First-principles data

Crystal  System  Theory  Remark  Result
gaseous HfCp2(OH)2⁺  doublet, cation of: bis(cyclopentadienyl)dihydroxohafnium  ωB97X-D3(BJ)  -  highest Hirshfeld spin population on one cyclopentadienyl ligand 0.76; Hirshfeld spin density on each hydroxide ligand 0.03
gaseous MoCp2H2⁻  doublet, anion of: bis(cyclopentadienyl)dihydridomolybdenum  ωB97X-D3(BJ)  the ion is at best metastable  highest Hirshfeld spin population on one cyclopentadienyl ligand 0.23; Hirshfeld spin density on each terminal H of the central Mo atom 0.01